Calculated properties

L12 SnPd3 (space group Pm-3m, No. 221), palladium-site zirconium, 1 in 24; r²SCAN; lattice constant a: 4.029 Å; average nearest-neighbor distance at the 12-coordinate dopant site: 2.874 Å; volumetric strain based on volume per atom: 1.526 %